Computed values

IrMgSn (#62) by r²SCAN → plasma frequency ωp 3.72 eV, root-mean-square Fermi velocity 5.60 ×10⁵ m/s, ρλ 20.6 ×10⁻¹⁶ Ω m², min. plasma freq. 2.61 eV, max. plasma freq. 4.91 eV, best-axis ρλ 11.8 ×10⁻¹⁶ Ω m²